Calculated properties

1. [Ga(C3H2O4)3]3− in water, octahedral, singlet, ligand bound by 6 carboxyl O; ligand, in any protonation state: malonate: ωB97M-V/SMD//B3LYP-D4 with no outer waters Wiberg bond order between gallium and the coordinated carboxyl oxygen 0.42